Computed values

MS2 gives orthorhombic AlGaIn6P2Sb6 in Imm2, #44 (remark: doubtful: it includes the strain energy of another functional's geometry) a formation energy referenced to the Amm2 phases of In3GaPSb3 and In3AlPSb3 of 0.320 meV/atom.